Simulation summary

Crystal  Symmetry  Case  Method  Remark  Result
monoclinic HfO2  P2_1/c, no. 14  fluorine dopant on an oxygen site neighboring an oxygen vacancy, O sites with 3 Hf ligands, mean bond length 2.08 Å, and 3 Hf ligands, mean bond length 2.08 Å, net spin moment 0 μB when the charge is +3 and 1 μB when it is +2  HISS  the pair isn't bound at some charges; from an extrapolated curve; such barriers missed their lab check, and real ones can be far lower  classical electron trapping barrier from configuration-coordinate potential energy curves, defect charge +3 before capture 0.26 eV
Si  -  substitutional boron neighboring nickel in an interstitial position, net spin moment: 1 μB for charge 0, 0 μB for charge -1  DFT-HSE06  from an extrapolated curve; such barriers missed their lab check, and real ones can be far lower  classical thermal barrier for hole capture from the 1D configuration-coordinate model, starting charge state -1 0.26 eV
beta-Ga2O3  C2/m  N on O's site, on the O site with 4 Ga neighbours at a mean 2.01 Å, net spin 1 μB at charge 0 and 0 μB at charge -1, in a metastable form at charge 0  DFT-HSE06  the host also self-traps holes; from an extrapolated curve; such barriers missed their lab check, and real ones can be far lower  classical thermal barrier for hole capture from the 1D configuration-coordinate model, starting charge state -1 0.09 eV
4H-SiC  -  chlorine dopant on a carbon site, C_h site, net magnetic moment 1 μB when the charge is 0 and 0 μB when it is -1  DFT-r2SCAN  the carrier changes its orbital on the way; from an extrapolated curve; such barriers missed their lab check, and real ones can be far lower  classical thermal barrier for hole capture from the 1D configuration-coordinate model, starting charge state -1 2.13 eV
monoclinic ZrO2  -  tellurium dopant on an oxygen site, O site, CN = 4 (Zr), d_avg = 2.21 Å, M = 0 μB (q = +4), 1 μB (q = +3)  DFT-HSE06  it has rearranged away from the named sites; one charge is never the lowest (negative U); an unsure charge correction; from an extrapolated curve; such barriers missed their lab check, and real ones can be far lower  classical electron trapping barrier from configuration-coordinate potential energy curves, defect charge +4 before capture 0.24 eV
aluminum nitride (AlN)  -  yttrium dopant on an aluminum site neighboring an aluminum vacancy, total magnetic moment 2 μB for q = +1 and 3 μB for q = 0, metastable configuration at q = 0  DD-r²SCAN  the same atoms are lower as another defect; a lower electronic state was found; from an extrapolated curve; such barriers missed their lab check, and real ones can be far lower  classical thermal barrier for hole capture from the 1D configuration-coordinate model, starting charge state 0 1.55 eV
beta-Si3N4  -  cadmium dopant on a silicon site, net spin moment: 1 μB for charge +1, 2 μB for charge 0  DD-r²SCAN  the spin is unsure; a lower electronic state was found; one vibration describes it poorly; from an extrapolated curve; such barriers missed their lab check, and real ones can be far lower  classical thermal barrier for hole capture from the 1D configuration-coordinate model, starting charge state 0 0.43 eV
wurtzite GaN  P63mc  Os on Ga's site, net spin 1 μB at charge +2 and 0 μB at charge +1  DFT-HSE06  such barriers missed their lab check, and real ones can be far lower  classical electron trapping barrier from configuration-coordinate potential energy curves, defect charge +2 before capture 1.42 eV; Marcus barrier height for electron trapping at the defect with charge +2 1.38 eV; Marcus barrier for valence-band hole capture by the +1 charge state 0.12 eV
monoclinic indium gallium zinc oxide (InGaZnO4)  P2/m, no. 10  sulfur dopant on an oxygen site, ordered-cation cell, O site, neighbours 1 Ga + 3 In, d_avg = 2.15 Å, M = 1 μB (q = +1), M = 0 μB (q = 0), metastable at q = +1  DFT-r2SCAN  one charge is never the lowest (negative U); one charge would lose its carrier to a band; such barriers missed their lab check, and real ones can be far lower  classical electron trapping barrier from configuration-coordinate potential energy curves, defect charge +1 before capture 0.82 eV; classical thermal barrier for hole capture from the 1D configuration-coordinate model, starting charge state 0 0.15 eV
α-quartz SiO2  P3221  interstitial O, net spin 1 μB at charge +1 and 0 μB at charge 0, in a metastable form at charge +1  DFT-HSE06  from an extrapolated curve; such barriers missed their lab check, and real ones can be far lower  classical thermal barrier for hole capture from the 1D configuration-coordinate model, starting charge state 0 0.05 eV; Marcus barrier for valence-band hole capture by the 0 charge state 0.06 eV
zinc blende Si0.5Ge0.5  -  palladium dopant on a silicon site, alloy with ordered site occupancy, spin-only moment 1 μ_B at charge state -1, 0 μ_B at charge state -2  HISS  the spin is unsure; such barriers missed their lab check, and real ones can be far lower  classical electron trapping barrier from configuration-coordinate potential energy curves, defect charge -1 before capture 0.00 eV; Marcus barrier height for electron trapping at the defect with charge -1 0.00 eV; Marcus barrier for valence-band hole capture by the -2 charge state 2.01 eV
wurtzite ZnO  P63mc  Ag on Zn's site, net spin 2 μB at charge +1 and 1 μB at charge 0  DD-r²SCAN  from an extrapolated curve; such barriers missed their lab check, and real ones can be far lower  classical electron trapping barrier from configuration-coordinate potential energy curves, defect charge +1 before capture 1.93 eV; classical thermal barrier for hole capture from the 1D configuration-coordinate model, starting charge state 0 0.01 eV
alpha-Al2O3  R-3c, no. 167  selenium dopant on an oxygen site, net spin moment: 1 μB for charge +5, 0 μB for charge +4  DFT-r2SCAN  it has rearranged away from the named sites; an unsure charge correction; such barriers missed their lab check, and real ones can be far lower  classical thermal barrier for hole capture from the 1D configuration-coordinate model, starting charge state +4 0.16 eV; Marcus barrier for valence-band hole capture by the +4 charge state 0.15 eV